First-principles data

| Formula | Space group | Functional | Formation energy [eV per atom] |
|---|---|---|---|
| Ag2CuO2 | Immm | r²SCAN+U | -0.39 |